Calculated properties

AuInMnPd (space group F-43m) was studied in DFT (r2SCAN), where its indium 5s occupation number per atom equals 1.3, its mean energy of the filled indium 5s states measured from the Fermi level equals -6.56 eV, its indium 5p occupation number per atom equals 2.6 and its mean energy of the filled indium 5p states measured from the Fermi level equals -3.65 eV. Within r²SCAN+rVV10, C16H26Cl4N2O8Pt (space group P-1) is found to have a nitrogen 2p occupation number per atom of 2.9, a centroid of the occupied N 2p PDOS (E_VBM = 0) of -7.68 eV, a hydrogen 1s occupation number per atom of 0.6, a centroid of the occupied H 1s PDOS (E_VBM = 0) of -6.35 eV, a platinum 5d occupation number per atom of 8.6 and a centroid of the occupied Pt 5d PDOS (E_VBM = 0) of -1.64 eV. Within DFT (r2SCAN), AgIO6Rh (space group P-31c) is found to have an oxygen 2p occupation number per atom of 4.8 and a mean energy of the filled oxygen 2p states measured from the Fermi level of -3.90 eV. Within DFT (r2SCAN), Co4Sc3Zr (space group P4/mmm) is found to have a scandium 3d occupation number per atom of 2.0, a mean energy of the filled scandium 3d states measured from the Fermi level of -1.77 eV, a zirconium 4d occupation number per atom of 3.3, a mean energy of the filled zirconium 4d states measured from the Fermi level of -2.21 eV, a cobalt 3d occupation number per atom of 7.9 and a mean energy of the filled cobalt 3d states measured from the Fermi level of -1.80 eV. C3H7CdNO6 (space group Pna21) was studied in r²SCAN+rVV10, where its carbon 2p occupation number per atom equals 2.0, its centroid of the occupied C 2p PDOS (E_VBM = 0) equals -5.73 eV, its oxygen 2p occupation number per atom equals 4.8 and its centroid of the occupied O 2p PDOS (E_VBM = 0) equals -2.90 eV. Within DFT (r2SCAN), AuLaSi3 (space group P2/m) is found to have a lanthanum 5d occupation number per atom of 2.3, a mean energy of the filled lanthanum 5d states measured from the Fermi level of -2.93 eV, a lanthanum 4f occupation number per atom of 0.2, a mean energy of the filled lanthanum 4f states measured from the Fermi level of -2.06 eV, a gold 5d occupation number per atom of 9.5 and a mean energy of the filled gold 5d states measured from the Fermi level of -5.98 eV. Ag2HgI2S (space group Cmc21) was studied in r²SCAN+rVV10, where its silver 4d occupation number per atom equals 9.9, its centroid of the occupied Ag 4d PDOS (E_VBM = 0) equals -2.83 eV, its mercury 5d occupation number per atom equals 9.9, its centroid of the occupied Hg 5d PDOS (E_VBM = 0) equals -6.78 eV, its sulfur 3p occupation number per atom equals 4.8 and its centroid of the occupied S 3p PDOS (E_VBM = 0) equals -3.20 eV. Within r²SCAN+rVV10, C16H13FN2O6 (space group P21) is found to have a nitrogen 2p occupation number per atom of 3.3, a centroid of the occupied N 2p PDOS (E_VBM = 0) of -5.59 eV, a fluorine 2p occupation number per atom of 5.2 and a centroid of the occupied F 2p PDOS (E_VBM = 0) of -5.86 eV. Within DFT (r2SCAN), Cs2Th(PO4)2 (space group I41/amd) is found to have a cesium 5p occupation number per atom of 5.9, a centroid of the occupied Cs 5p PDOS (E_VBM = 0) of -6.39 eV, a thorium 6d occupation number per atom of 1.4, a centroid of the occupied Th 6d PDOS (E_VBM = 0) of -3.46 eV, a thorium 5f occupation number per atom of 0.6 and a centroid of the occupied Th 5f PDOS (E_VBM = 0) of -2.17 eV. Cl4Cs2RbTl (space group P2/m) was studied in r²SCAN+rVV10, where its thallium 6p occupation number per atom equals 0.7, its chlorine 3p occupation number per atom equals 5.7 and its centroid of the occupied Cl 3p PDOS (E_VBM = 0) equals -1.25 eV. Within r²SCAN+U, Ba2MnNbO6 (space group I4/mmm) is found to have a barium 5p occupation number per atom of 5.9, a centroid of the occupied Ba 5p PDOS (E_VBM = 0) of -11.12 eV, a manganese 3d occupation number per atom of 4.9, a centroid of the occupied Mn 3d PDOS (E_VBM = 0) of -3.87 eV, a niobium 4d occupation number per atom of 2.6 and a centroid of the occupied Nb 4d PDOS (E_VBM = 0) of -4.27 eV. Pt2Rh2Y5 (space group Cmce) was studied in DFT (r2SCAN), where its yttrium 4d occupation number per atom equals 1.9, its mean energy of the filled yttrium 4d states measured from the Fermi level equals -2.52 eV, its rhodium 4d occupation number per atom equals 8.5, its mean energy of the filled rhodium 4d states measured from the Fermi level equals -2.43 eV, its platinum 5d occupation number per atom equals 9.0 and its mean energy of the filled platinum 5d states measured from the Fermi level equals -3.55 eV. CuLa2P4Pd3 (space group P-4m2) was studied in DFT (r2SCAN), where its copper 3d occupation number per atom equals 9.7, its mean energy of the filled copper 3d states measured from the Fermi level equals -3.28 eV, its phosphorus 3p occupation number per atom equals 3.7 and its mean energy of the filled phosphorus 3p states measured from the Fermi level equals -4.03 eV. Within DFT (r2SCAN), BaGePt2 (space group Pnma) is found to have a germanium 4p occupation number per atom of 2.9 and a mean energy of the filled germanium 4p states measured from the Fermi level of -4.03 eV. Within DFT (r2SCAN), Al2Pt3Ti (space group P-3m1) is found to have a titanium 3d occupation number per atom of 2.8, a mean energy of the filled titanium 3d states measured from the Fermi level of -2.67 eV, a platinum 5d occupation number per atom of 9.0, a mean energy of the filled platinum 5d states measured from the Fermi level of -4.26 eV, an aluminum 3p occupation number per atom of 2.3 and a mean energy of the filled aluminum 3p states measured from the Fermi level of -4.72 eV. Cu8Rb3S6 (space group C2/m) was studied in DFT (r2SCAN), where its rubidium 4p occupation number per atom equals 6.0, its mean energy of the filled rubidium 4p states measured from the Fermi level equals -11.77 eV, its copper 3d occupation number per atom equals 9.7, its mean energy of the filled copper 3d states measured from the Fermi level equals -2.42 eV, its sulfur 3p occupation number per atom equals 5.1 and its mean energy of the filled sulfur 3p states measured from the Fermi level equals -3.85 eV. Within DFT (r2SCAN), AuBi2Sc6 (space group P-62m) is found to have a bismuth 6p occupation number per atom of 4.0 and a mean energy of the filled bismuth 6p states measured from the Fermi level of -3.38 eV. Within DFT (r2SCAN), alpha-Ir2NdSi2 is found to have a neodymium 5d occupation number per atom of 2.3, a mean energy of the filled neodymium 5d states measured from the Fermi level of -3.16 eV, an iridium 5d occupation number per atom of 8.1, a mean energy of the filled iridium 5d states measured from the Fermi level of -3.79 eV, a silicon 3p occupation number per atom of 2.8 and a mean energy of the filled silicon 3p states measured from the Fermi level of -4.47 eV. Ag4InSc (space group P6/mmm) was studied in DFT (r2SCAN), where its scandium 3d occupation number per atom equals 1.8, its mean energy of the filled scandium 3d states measured from the Fermi level equals -1.79 eV, its silver 4d occupation number per atom equals 9.8, its mean energy of the filled silver 4d states measured from the Fermi level equals -4.95 eV, its indium 5s occupation number per atom equals 1.4 and its mean energy of the filled indium 5s states measured from the Fermi level equals -5.62 eV. Within DFT (r2SCAN), BiINa2O6 (space group P21/c) is found to have a bismuth 6s occupation number per atom of 1.8, a centroid of the occupied Bi 6s PDOS (E_VBM = 0) of -7.92 eV, a bismuth 6p occupation number per atom of 1.2, a centroid of the occupied Bi 6p PDOS (E_VBM = 0) of -4.48 eV, an iodine 5p occupation number per atom of 1.4 and a centroid of the occupied I 5p PDOS (E_VBM = 0) of -6.37 eV. Within DFT (r2SCAN), Ge2NdPt2 (space group I4/mmm) is found to have a germanium 4p occupation number per atom of 2.9 and a mean energy of the filled germanium 4p states measured from the Fermi level of -4.07 eV. Within DFT (r2SCAN), Li2CdW2O8 (space group P-1) is found to have a cadmium 4d occupation number per atom of 9.9, a centroid of the occupied Cd 4d PDOS (E_VBM = 0) of -6.24 eV, a tungsten 5d occupation number per atom of 3.1, a centroid of the occupied W 5d PDOS (E_VBM = 0) of -4.27 eV, an oxygen 2p occupation number per atom of 4.9 and a centroid of the occupied O 2p PDOS (E_VBM = 0) of -2.60 eV. La6Pt3Te (space group P21/m) was studied in DFT (r2SCAN), where its tellurium 5s occupation number per atom equals 1.7, its mean energy of the filled tellurium 5s states measured from the Fermi level equals -11.94 eV, its tellurium 5p occupation number per atom equals 4.5 and its mean energy of the filled tellurium 5p states measured from the Fermi level equals -3.64 eV. Within r²SCAN+rVV10, LaRbSe4Si (space group P21) is found to have a rubidium 4p occupation number per atom of 6.0, a centroid of the occupied Rb 4p PDOS (E_VBM = 0) of -10.35 eV, a lanthanum 5d occupation number per atom of 1.7, a lanthanum 4f occupation number per atom of 0.2, a centroid of the occupied La 4f PDOS (E_VBM = 0) of -1.04 eV and a silicon 3p occupation number per atom of 2.3.